Calculated properties

## Ge4SeS3 [P-1], titanium interstitial, alloy with an ordered atomic arrangement
r2SCAN+rVV10 results
remark: this charge state isn't settled
Bader charge of the Ti atom (defect charge +4): 1.70 e
Bader charge of the Ti atom (defect charge +3): 1.58 e
Bader charge of the Ti atom (defect charge +1): 1.55 e
Bader charge of the Ti atom (defect charge -1): 1.49 e
Bader charge of the Ti atom (defect charge -2): 1.36 e

## BiSbTe3 [P2/m], titanium interstitial, alloy with an ordered atomic arrangement
r2SCAN+rVV10 results
remark: this charge state isn't settled
Bader charge of the Ti atom (defect charge +2): 1.32 e